DFT results

Calculations on a neutral missing iron atom in rhombohedral FeF3 in R-3c (32-atom host supercell) with DFT-r2SCAN (remark: not the ground state; doubtful) yield a net magnetic moment of the simulation cell (spin only) of 32 μ_B and a highest spin magnetic moment among all atomic sites of 4.329 μ_B.